Computed values

r2SCAN+rVV10 run on F6 In1 Mn1 V1 in P312, neutral F self-interstitial (F_i), 27-atom simulation cell, with respect to the elemental phases (remark: doubtful: it includes the strain energy of another functional's geometry) finished: formation energy = -3.30 eV
HSE06 hybrid DFT run on B4 Fe3 La1 O12 in R32, neutral B monovacancy (V_B) (site 2 of 2), 40-atom simulation cell, with respect to the elemental phases (remark: not the ground state; doubtful: it includes the strain energy of another functional's geometry) finished: formation energy = 10.57 eV
MACE-MPA-0 (machine-learned potential) run on Mo1 Zr5 in P4/mmm finished: cell volume per atom = 21.8 Å³/atom
r2SCAN+rVV10 run on TiPtNiZn in I-4m2, (100) surface, 5.7 Å film finished: calculated electronic band gap = 0.00 eV
PBEsol+SOC run on awaruite (Ni3Fe), Re-on-Fe substitution (Re_Fe), on 1 of 8 sublattice sites finished: density of states N(E) averaged over approximately E_F ± 0.4 eV = 0.976 states/eV per atom, net magnetic moment of the simulation cell (spin only) = 34.06 μB, highest spin magnetic moment among all atomic sites = 2.980 μB, magnitude of the largest atomic orbital magnetic moment = 0.058 μB
GGA-PBEsol run on Al6 Ga1 P7 in R3, Ti-on-Al substitution (Ti_Al) (site 2 of 2), on 1 of 12 sublattice sites finished: calculated largest gap near E_F = 1.281 eV, calculated energy gap between occupied and unoccupied states = 0.000 eV
r2SCAN meta-GGA run on As1 Ba1 Rh2 Sn1 in I4mm finished: density of states N(E) averaged over approximately E_F ± 0.4 eV = 0.469 states/eV per atom
AM05 run on Au1 Pd1 Sc1 Zn1 in F-43m, neutral Au on the Pd site (Au_Pd), 32-atom simulation cell, with respect to the elemental phases (remark: doubtful: it includes the strain energy of another functional's geometry) finished: formation energy = 0.24 eV